With PBEsol, we obtain for Mg3MnO4 in I4/mmm (remark: not the ground state) a formation energy per atom of -2.35 eV per atom.
With MS2, we obtain for Cu2HfSe2S in P21/m (remark: doubtful: it includes the strain energy of another functional's geometry) a formation energy per atom of -0.76 eV per atom.
Calculations on MgCd3Zn2S6 in P31m with MACE-MPA-0+D3(BJ) (machine-learned potential) yield a formation energy per atom of -0.86 eV per atom.
Calculations on Ti4Nb4Ir in I4/mmm with r²SCAN+SOC (remark: doubtful: it includes the strain energy of another functional's geometry) yield a formation energy per atom of -0.24 eV per atom.
With PBEsol, we obtain for LaYO2 in R-3m a formation energy per atom of -2.90 eV per atom.
Calculations on K6AsBi in P-6m2 with SCAN+rVV10 yield a formation energy per atom of -0.43 eV per atom.
With HSE06, we obtain for FrAgF5 in C2/m (remark: doubtful: it includes the strain energy of another functional's geometry) a formation energy per atom of -1.41 eV per atom.
With HSE06, we obtain for K7NbAs4 in Pmn2_1 a formation energy per atom of -0.54 eV per atom.
With PET-OMat-S (machine-learned potential), we obtain for MnFe4Ni2Ga in Amm2 a formation energy per atom of -0.04 eV per atom.
Calculations on Ag2ZnSiO4 in I-4 with PBEsol yield a formation energy per atom of -1.45 eV per atom.
With r²SCAN, we obtain for Sc4Mn4PbSi3 in I4mm a formation energy per atom of -0.52 eV per atom.
With PET-OMat-S (machine-learned potential), we obtain for PdNi3 in R-3m a formation energy per atom of 0.06 eV per atom.
With r²SCAN, we obtain for TbZn3 in Pnma (remark: doubtful: it includes the strain energy of another functional's geometry) a formation energy per atom of -0.41 eV per atom.
With PET-OMat-S (machine-learned potential), we obtain for Mn4Al3GaGe4 in I4mm a formation energy per atom of -0.20 eV per atom.
With LAK, we obtain for Sr4IrS6 in R-3c a formation energy per atom of -1.80 eV per atom.
With SCAN, we obtain for InAl6N7 in Imm2 (remark: doubtful: it includes the strain energy of another functional's geometry) a formation energy per atom of -1.43 eV per atom.
With HSE06, we obtain for InGa3AlP5 in Cm a formation energy per atom of -0.51 eV per atom.
With WC, we obtain for LaAg4In8 in C2/m (remark: doubtful: it includes the strain energy of another functional's geometry) a formation energy per atom of -0.17 eV per atom.
Calculations on NaLiZnSe2 in C2/m with HSE06 yield a formation energy per atom of -1.12 eV per atom.
With HSE06, we obtain for Ag2AlGaTe4 in P2_1 a formation energy per atom of -0.40 eV per atom.
With HSE06, we obtain for InGaBi2 in C2/m (remark: doubtful: it includes the strain energy of another functional's geometry) a formation energy per atom of 0.07 eV per atom.
With HSE06, we obtain for HfZrSi2Se8 in I-4 a formation energy per atom of -0.77 eV per atom.
With PBEsol, we obtain for Sr2ZnPBi in P2_1/m a formation energy per atom of -0.83 eV per atom.
With HSE06, we obtain for Rb2PdO2 in Immm a formation energy per atom of -0.98 eV per atom.